DFT results

rhombohedral YOF (R-3m), Pt on Y's site / r²SCAN with HSE06 band edges (remark: spin-orbit coupling matters here, and is left out; less sure for a partly filled d or f shell; the host's gap may be too narrow) / trap level Et − Ev (+2/+1) 1.41 eV / trap depth Ec − Et (+2/+1) 5.23 eV / trap level Et − Ev (+1/0) 1.69 eV / trap depth Ec − Et (+1/0) 4.95 eV / trap level Et − Ev (0/-1) 2.07 eV / trap depth Ec − Et (0/-1) 4.57 eV
monoclinic hafnium(IV) oxide (P21/c), pair made of substitutional Ba on the Hf site and substitutional N on the O site (Ba_Hf–N_O), in its lowest form at each charge / r2SCAN meta-GGA (remark: not checked against measurements) / trap level Et − Ev (+2/-1) 1.19 eV / dε(+2/-1)/dP, referenced to the VBM 10 meV/GPa / pressure derivative of the (+2/-1) level depth below the conduction-band minimum -4 meV/GPa
3C-carborundum, substitutional F on the C site (F_C), net spin 1 μB at charge +2 and 0 μB at charge +1 / r2SCAN meta-GGA (remark: this method missed its lab check) / trap level Et − Ev (+2/+1) 0.89 eV / trap depth Ec − Et (+2/+1) 0.83 eV
wurtzite gallium mononitride (P63mc), pair made of substitutional Fe on the Ga site and a native N interstitial (Fe_Ga–N_i), net spin 4 μB at charge 0 and 3 μB at charge -1 / HSE06 hybrid DFT / trap level Et − Ev (0/-1) 2.58 eV / trap depth Ec − Et (0/-1) 0.64 eV
O_i in a-In2O3, mean over sites / r2SCAN meta-GGA (remark: a learned potential made the glass; not checked against measurements, and a related check on crystals missed) / trap level Et − Ev (0/-2) 0.50 eV
beta-Ga2O3 (C2/m), Be on Ga's site next to Ge on Ga's site, in its lowest form at each charge / DD-r²SCAN (remark: not checked against measurements) / trap level Et − Ev (+1/0) 1.65 eV / dε(+1/0)/dP, referenced to the VBM -7 meV/GPa / pressure derivative of the (+1/0) level depth below the conduction-band minimum 52 meV/GPa
ordered Hf0.5Zr0.5O2 (Pc), substitutional N on the O site (N_O), on the O site with 1 Hf + 2 Zr neighbours at a mean 2.11 Å, net spin 0 μB at charge +3 and 1 μB at charge +2, in a metastable form at charge +2 / r2SCAN meta-GGA (remark: it has rearranged away from the named sites; this method missed its lab check) / trap level Et − Ev (+3/+2) 0.82 eV / trap depth Ec − Et (+3/+2) 3.65 eV